Calculated properties

formula  space group  case  theory  workfunction [eV]
(100) Ga1 In2 Mg5 surface  I4/mmm  4.5 Å thick  optB88-vdW  3.45
TiMnSb  P4/nmm  (001) surface, 12.1 Å film  r²SCAN  3.52
RhCu8  I4/mmm  (110) surface, 16.1 Å film  GGA-PBEsol  4.69
tantalum diselenide  -  Sb-on-Ta substitution in a sheet, 1 out of 12  GGA-PBEsol  5.46